First-principles data

Task: estimate the TM result for AgLaSeSO<sub>8</sub> (P3m1) ((0001)-plane biaxial strain: +1.2%).
Answer: calculated bandgap 3.0 eV

Task: estimate the r2SCAN+D3(BJ)-ATM result for C<sub>10</sub>Br<sub>8</sub> (P2<sub>1</sub>/c).
Answer: conduction-band effective mass 1.66 mₑ